Calculated properties

- GaInS2 (R3m): r2SCAN calculated smallest direct gap 1.454 eV
- Ca2SeTe (P4/mmm): r2SCAN (remark: without LO-TO splitting) highest zone-center phonon frequency 212 cm⁻¹
- TiNb3 (Fm-3m): TPSS calculated band gap 0.00 eV
- ordered LaCuSb0.5P0.5 (P-6m2): PBEsol (remark: without LO-TO splitting) highest zone-center phonon frequency 272 cm⁻¹
- ordered Ba0.5Ca0.5Si2 (C2221): r2SCAN calculated band gap 0.00 eV
- Na3AuSe2 (R-3c), on the lattice of Na3AuS2: r2SCAN lowest optical phonon at the zone centre (negative if imaginary) 50.36 cm⁻¹, mean electronic relative permittivity 4.715, long-wavelength refractive index (mean over directions) 2.171, birefringence (extraordinary less ordinary index) 0.542
- NaBiO2 (C2/c): HSE06 calculated smallest direct gap 1.814 eV
- NaAg2TiF7 (Cm): HSE06 calculated band gap 3.81 eV
- LuInO2F2 (Pc): WC mean electron effective mass 0.35 electron masses
- Se2S (C2), -1.2% biaxial strain in the (010) plane: MACE-MPA-0+D3(BJ) (machine-learned potential) volume 27.5 Å³ per atom
- LaBi2O4Br (P4/mmm), +0.8% [100] uniaxial strain: WC volume 18.4 Å³ per atom
- tin tetrabromide (I-42m): MVS calculated smallest direct gap 3.961 eV
- V5Si (Cmmm): PBEsol elastic Debye temperature 460.1 K
- Ag2GaAlO4 (P-6m2): PBEsol birefringence (extraordinary less ordinary index) -0.164
- In2PtAg (P4/mmm): rev-vdW-DF2 density of states within about 0.2 eV of the Fermi level 0.286 states/eV per atom
- ordered In0.2Ga0.4Al0.4As (I-4m2): PET-OMAD-S (machine-learned potential) (remark: without LO-TO splitting) highest zone-center phonon frequency 369 cm⁻¹
- CaPd2Sn (R-3m), ε = +4.5% along [1-100], all other strain components zero: HSE06 calculated band gap 0.00 eV
- In3Al4P4As3 (R3m): r2SCAN (remark: without LO-TO splitting) highest zone-center phonon frequency 454 cm⁻¹
- ordered Sn0.5Ge0.2Si0.3 (Imm2), -2.4% (100) biaxial strain, out-of-plane dimension fixed: r2SCAN density of states within about 0.2 eV of the Fermi level 0.082 states/eV per atom, energy relative to the unstrained cell 14.68 meV/atom, mean in-plane stress, positive in tension -3.731 GPa
- InGa2P3 (P3m1), +0.8% biaxial strain in the (0001) plane: GFN1-xTB (tight binding) energy relative to the unstrained cell 1.287 meV/atom, mean in-plane stress, positive in tension 1.095 GPa
- MgHgS2 (P3m1): r2SCAN density 4.930 g/cm³, mean distance to the nearest neighbour 2.484 Å, lattice constant a 4.108 Å, lattice constant c 6.661 Å, shortest distance from Hg to another atom 2.556 Å
- Al2NP (P3m1), P = 1.5 GPa: PBEsol calculated band gap 0.00 eV
- Sc6Bi2PS3 (C2/m): PBEsol volume 20.1 Å³ per atom
- L10 MnPd (P4/mmm), +1% (001) biaxial strain, out-of-plane dimension fixed: r2SCAN net magnetic moment 0.00 μB per atom